Computed values

Task: estimate the r2SCAN result for a V_Te (q = 0) center (next to 4 Bi and 2 Sb) in a sheet of BiSbSe2Te (20-atom simulation cell).
Answer: work function 4.94 eV

Q: What does vdW-DF give for a Te_Sb (q = 0) center in a sheet of ScGeSbTe4 (28-atom simulation cell) (remark: doubtful)?
A: The work function is 4.86 eV.

Q: What does BLYP give for the (100) surface of ScTaAl2 [Pmn21] (7.6 Å film)?
A: The work function is 3.14 eV.

Q: What does PBEsol give for the (100) surface of BaSrRuO4 [I4mm] (9.7 Å film)?
A: The work function is 3.04 eV.

Q: What does PBE give for a nanosheet of ordered In0.5Ga0.5O (remark: doubtful)?
A: The work function is 4.37 eV.

Q: What does r2SCAN give for the (001) surface of WGeSi [Cmcm] (11.5 Å film)?
A: The work function is 4.31 eV.

Q: What does PBEsol give for the (010) face of orthorhombic PtPdSi2 [Pmn2_1] (5.5 Å slab)?
A: The work function is 5.08 eV.

Q: What does LDA give for the (010) surface of TiMo2S4 [C2/m] (4.7 Å film)?
A: The work function is 4.83 eV.

Task: estimate the r2SCAN result for the (010) surface of ZrTiSi2 [Pmn21] (13.5 Å film).
Answer: work function 2.52 eV

Q: What does WC give for the (100) surface of HfVO4 [P-421m] (7.0 Å film)?
A: The work function is 4.72 eV.

Task: estimate the PBEsol result for the (100) face of tetragonal ZrVSi [P4/nmm] (11.1 Å slab).
Answer: work function 4.04 eV

Q: What does PBEsol give for the (110) face of tetragonal TaAs (tantalum arsenide) [I4_1md] (4.9 Å slab)?
A: The work function is 4.60 eV.

As measured, NbN (phase not stated) has a work function of 3.92 eV.
Q: What does PBE give for the (11-20) face of WC-type niobium mononitride [P-6m2] (8.8 Å slab)?
A: The work function is 4.02 eV.

Q: What does PBE give for the (100) surface of ε-Ti2N [P42/mnm] (4.9 Å film)?
A: The work function is 3.09 eV.

Q: What does PBE give for the (110) face of Heusler Ni2MnSn [Fm-3m] (4.3 Å slab)?
A: The work function is 4.31 eV.

Q: What does PBE give for the (110) face of Heusler Co2MnGa [Fm-3m] (4.0 Å slab)?
A: The work function is 4.38 eV.